{"formula": "Fe2Co3Si", "sg": "Cmmm", "xc": "r2SCAN", "bulk modulus [GPa]": 209}
{"formula": "Al1 In4 Ti5", "sg": "P4/mmm", "xc": "r2SCAN", "bulk modulus [GPa]": 101}
{"formula": "As2 Ni4 Y1", "sg": "P4_2/mnm", "xc": "r2SCAN", "bulk modulus [GPa]": 160}
{"formula": "C1 Ti1 Zr1", "sg": "Pmmn", "xc": "r2SCAN", "bulk modulus [GPa]": 141}